DFT results

compound; method; shortest Zn–H bond distance between the central atom and a ligand [Å]; maximum Zn-H distance between the central atom and its ligands [Å]; shortest Zn–C bond distance between the central atom and a ligand [Å]; maximum Zn-C distance between the central atom and its ligands [Å]; IAO partial charge of the central Zn atom [e]; Q_Bader of the central Zn [e]
gaseous [ZnH(vinyl)]2; PBE0-D3(BJ); 1.525; 1.966; 1.917; 2.485; 1.20; 0.84